DFT results

Compound; System; Method; Remark; Shortest nonbonded distance from adsorbate H to surface Ti [Å]; Largest change in Ru-C bond length on adsorption [Å]
(benzene)(1,3-cyclohexadiene)ruthenium adsorbed on TiN(111), with a full layer of NH in the places of the next N; not dissociated, surface concentration 1.08E14 cm-2; r2SCAN+rVV10; an idealized termination; 3.20; 0.013